{"formula": "interstitial Ga near the a-HfO2/a-In3GaZn2O8 interface", "case": "0.0 Å into the amorphous In3GaZn2O8 from interface 2, bonded to 4 O at charge +3, bonded to 1 Ga + 3 O at charge +1", "xc": "HSE06", "remark": "one site in one model; one charge is only metastable; includes a wider rearrangement of the stack; not converged with the cell's size; this method missed its lab check; includes rebonding", "vertical level above valence band of amorphous In3GaZn2O8 (charge +2 to +3) [eV]": 0.92, "relaxation energy after the vertical transition (charge +2 to +3) [eV]": 3.16, "mass-weighted displacement ΔQ between the charge states (+3/+2) [amu^½ Å]": 25.1}